Simulation summary

| Compound | Space group | Case | Method | Remark | Work function [eV] |
|---|---|---|---|---|---|
| tetragonal Sn2YMg(100) surface | I4/mmm, tetragonal | thickness t = 9.0 Å | hybrid DFT (HSE06) | - | 3.42 |
| ZrNiCuSi2 | I-4m2 | (100) surface, 3.7 Å film | DFT-LDA | - | 4.22 |
| TiNb4Mo5 | P4/mmm | (110) surface, 4.5 Å film | DFT (PBEsol) | - | 4.51 |
| tetragonal Rh5Ti4Mg(110) surface | P4/mmm, tetragonal | thickness t = 6.6 Å | DFT (r2SCAN) | - | 4.38 |
| CaCuBi | - | (110) film, about 9 Å thick, with Ba for the outermost Ca | MS0 | - | 2.02 |
| V2PtTe6 | - | neutral Pt_V in a sheet, supercell size: 27 atoms | r2SCAN+D3(BJ) | doubtful | 4.92 |
| tetragonal In2ZnLa3(110) surface | P4/mmm, tetragonal | thickness t = 8.0 Å | BLYP | - | 2.16 |
| Co2AgAl | P3m1 | (11-20) surface, 6.7 Å film | DFT (PBEsol) | - | 4.40 |
| SbSe2 | P-3m1 | sheet, 5 layers | rVV10 | - | 5.61 |
| tetragonal Pd2Pt4Mg2B(101) surface | I4/mmm, tetragonal | thickness t = 9.3 Å | r2SCAN+rVV10 | - | 5.08 |
| BaIr2Sn2 | - | (010) film, about 12 Å thick (on the ordered crystal's own axes), with Pb for the outermost Sn | SOGGA | - | 3.70 |
| rhombohedral AgNiPt2(11-20) surface | R-3m, rhombohedral | thickness t = 4.1 Å | DFT (r2SCAN) | - | 4.68 |